With RPA@PBEsol, we obtain for YMnNi4 [F-43m, #216] (remark: doubtful: it includes the strain energy of another functional's geometry) an energy of formation of -0.31 eV/atom.
With MACE-MPA-0 (machine-learned potential), we obtain for Pd2AgSb [P4/mmm] an energy of formation of -0.26 eV/atom.
Calculations on Al6Sn5 [R-3c, #167] with r2SCAN yield an energy of formation of 0.16 eV/atom.
With SCAN+rVV10, we obtain for YTaN2 [P3m1, #156] (ordering with P3m1 symmetry, 25% of pairs unlike) (remark: doubtful: it includes the strain energy of another functional's geometry) an energy of formation of -1.49 eV/atom.
Calculations on TiRu5Al4 [P4/mmm, #123] with r2SCAN yield an energy of formation of -0.76 eV/atom.
With BLYP, we obtain for Ni4Au3In3 [P2/m, #10] an energy of formation of 0.05 eV/atom.
Calculations on SrMgAg2Au3 [C2] with HSE06 yield an energy of formation of -0.44 eV/atom.
With MACE-MPA-0 (machine-learned potential), we obtain for ordered AlP0.4As0.6 [Imm2, #44] an energy of formation of -0.54 eV/atom.
Calculations on In2B6N5P3 [P3m1] with HSE06 (remark: doubtful: it includes the strain energy of another functional's geometry) yield an energy of formation of -0.02 eV/atom.
Calculations on ordered Ta1.75Nb0.25Au [I4mm, #107] with PET-OMat-S (machine-learned potential) yield an energy of formation of -0.12 eV/atom.
With PBEsol, we obtain for Cd2Fe2Ge2N [C2/m, #12] an energy of formation of 0.12 eV/atom.
Calculations on ordered Cs0.75Rb0.25Cl [Im-3m, #229] with SCAN yield an energy of formation of -2.23 eV/atom.